Calculated properties

crystal & space group & method & density of states N(E) averaged over approximately E$_F$ ± 0.2 eV [states/eV per atom] & average v$_F$ [10⁵ m/s] \\
\hline
tetragonal CuAlO$_2$ & P4/mmm & LDA & 0.248 & 1.816 \\